DFT results

Compound & System & Method & Remark & Free energy of activation ΔG_act (25 °C, max. rise from reactants or any prior minimum) [kJ/mol] & log10(k_Eyring/s⁻¹) per bond at 25 °C with 1 mol/L etchant \\
\hline
aqueous cleavage of the Si-O bond of Si(OH)-O at a bridgehead of the cage Si(OSiH2O)3SiH (a cluster model of SiO2) by OH⁻ & 3 further explicit waters, etchant at 1 mol/L, associative path & r²SCAN-D4/SMD//B3LYP-D4 & this method missed its lab check & 58.0 & 2.6 \\